First-principles data

amorphous InGaZnO4 network, reaction Zn-O + H2O → Zn-OH + H-O of one molecule with one Zn-O bond, at one 2.06 Å bond picked as typical, with the attacked Zn bonded to 5 O, and the leaving O to 1 Ga, 1 Zn and 2 In at angles of 95°, 104° and 125° to the bond by rev-vdW-DF2 on r2SCAN+rVV10 geometries (remark: the same calculation in r2SCAN+rVV10 missed its lab check on reaction energies; a learned potential made the glass; other bonds change too; the search is unsure in glasses with a metal; the molecule falls apart with no barrier; includes a lasting rearrangement of the glass) → reaction energy (from the free gas and the empty glass, negative if favourable) 1.12 eV
α-cristobalite SiO2(101) slab terminated with F at an areal density of 4.9 nm⁻², etch step (*O)3SiF + ClF3(g) → (*O)2SiF2 + *OClF2 (ClF3 breaking the Si-O back bond), 1.63 nm² surface cell by rev-vdW-DF2//r2SCAN+rVV10 (remark: not checked against measurements; other bonds change too) → reaction energy (from the separated reactants to the product) 0.42 eV
t-HfO2 (101) slab in vacuum (P42/nmc, 5 cation layers), top and bottom surfaces each with 4 HF added per 45 Å², Miller indices of the 3.6 × 3.6 × 5.2 Å cell by r2SCAN+rVV10 (remark: not checked against measurements; it may have no barrier to the lower form; only metastable) → surface stress along the cell's 7.13 Å edge (positive if tensile) -1.96 N/m, surface stress perpendicular to the cell's 7.13 Å edge (positive if tensile) -0.34 N/m, magnitude of the shear surface stress along the cell's 7.13 Å edge 0.29 N/m
ruthenium (P63/mmc), substitutional As on the Ru site at the maximum of the generalized stacking fault energy (GSFE) curve for 1/3[-12-10] slip on the (10-10) plane by DFT (r2SCAN) → Bader charge of As (on the site nearest the fault plane) -0.14 e, distance from As to its nearest atom (on the site nearest the fault plane) 2.513 Å, Bader charge of As (far from the fault) -0.16 e, distance from As to its nearest atom (far from the fault) 2.66 Å, relaxation volume (far from the fault) 1.3 Å³